Simulation summary

[r2SCAN meta-GGA] O vacancy with added 2 H near the interface of SiO2 on the polar faces of 4H-SiC, 2.6 Å deep in amorphous SiO₂ measured from interface 1, SiO₂ on the (0001) Si face of 4H-SiC (remark: one site in one model; includes a wider rearrangement of the stack; its rebonding leaves an atom further out short of a bond; the same calculation in HSE06 missed its lab check): transition level above valence band of 4H-SiC (+2/0) = 0.65 eV